Simulation summary

- cubic spinel CoFe2O4: PBE DOS near E_F (about ±0.4 eV) 0.825 states/eV per atom, DOS spin polarization near E_F -13.46 %, largest local magnetic moment (spin contribution) 3.419 μB